First-principles data

Q: What does DFT (PBEsol) give for monoclinic AlGa2Li3O6 (#12)?
A: The m_h* (harmonic average over directions) is 1.605 m0, the G_Hill is 88.58 GPa and the Hill Young's modulus E_H is 219.0 GPa.

Task: estimate the DFT (PBEsol) result for orthorhombic SnPbCs2IBr5 (#47).
Answer: enthalpy of formation -1.34 eV/atom

Q: What does DFT (PBE) give for the (11-20) surface of TiTaC2 (R-3m) (9.3 Å film)?
A: The density of electronic states g(E) within roughly 0.2 eV on either side of the Fermi level is 0.377 states/eV per atom.

Q: What does PBE+D3(BJ) give for a sheet of Al2SeS (P-3m1) (1 layer) (remark: doubtful)?
A: The E_vac − E_VBM is 6.00 eV.

Task: estimate the DFT (PBEsol) result for cubic FeVSb.
Answer: bulk modulus B_0 179 GPa

Q: What does PBE+D3 give for the (010) surface of In3AsSb2 (Imm2) (20.7 Å film)?
A: The CBM depth below vacuum is 4.42 eV.

Q: What does rev-vdW-DF2 give for rhombohedral GeSb2Se4 (#160) (remark: doubtful: the gap is so narrow that the bands may be inverted)?
A: The m_h* (harmonic average over directions) is 0.161 m0.

Task: estimate the DFT (PBEsol) result for iodine at the bromine position in trigonal IrRuBr6 (#162) (1 out of 18).
Answer: density of electronic states g(E) within roughly 0.4 eV on either side of the Fermi level 0.398 states/eV per atom

Q: What does DFT (PBE) give for the (11-20) surface of LiGaTe2 (R3m) (6.6 Å film)?
A: The E_vac − E_VBM is 5.42 eV.

Task: estimate the SCAN result for a sheet of Sb3AsN4 (remark: doubtful).
Answer: CBM depth below vacuum 3.06 eV

Task: estimate the WC result for the (100) surface of MgZn2O3 (Cmc21) (4.9 Å film) (remark: doubtful: it includes the strain energy of another functional's geometry).
Answer: γ_surf 1.32 J/m^2

Task: estimate the PET-OMat-S (machine-learned potential) result for monoclinic Ni3Fe2Mn (#10).
Answer: G_Hill 66.98 GPa, Hill Young's modulus E_H 169.2 GPa, Poisson's ratio (Hill) 0.263, polycrystalline longitudinal elastic wave velocity v_l 5.008 km s⁻¹, polycrystalline transverse sound velocity 2.839 km s⁻¹ and Θ_D (elastic) 417.4 K

Task: estimate the HSE06 hybrid DFT result for a two-dimensional (2D) nanosheet of Mo4SeS3Te4.
Answer: calculated band gap 1.58 eV

Q: What does DFT (PBE) give for the (100) orthorhombic ordered Hf0.5Ti0.5O2 surface (#31) (7.8 Å thick film)?
A: The mean NN distance is 1.854 Å, the separation of the film's two opposite outermost atomic planes is 6.236 Å and the minimum atomic pair distance r_min is 1.796 Å.

Q: What does GFN1-xTB (tight binding) give for tetragonal ordered InP0.75Sb0.25 (#121)?
A: The G_Hill is 18.35 GPa, the Hill Young's modulus E_H is 50.18 GPa, the elastic constant C11 is 80.49 GPa, the elastic constant C12 is 54.55 GPa, the elastic constant C13 is 54.62 GPa and the elastic constant C33 is 78.53 GPa.

Task: estimate the PBE+D3(BJ) result for Zn substituting for Ga (site 3 of 4) in Ga4TeSe2S (P3m1) (1 in 16).
Answer: calculated width of the largest electronic gap close to E_F 0.266 eV and calculated electronic gap between occupied and empty levels 0.000 eV